Simulation summary

GaS, 2D sheet, biaxially strained in plane by +1.5% by DFT (PBEsol) -> average electron effective mass 0.20 m0